Calculated properties

* Ru₅RhPt₂(112̄0) slab (No. 156), 4.1 Å thick film: PET-OMAD-S (machine-learned potential) γ_surf 2.97 J/m²
* Rh₈Ni(110) slab (No. 139), 11.3 Å thick film: r2SCAN+rVV10 γ_surf 2.97 J/m²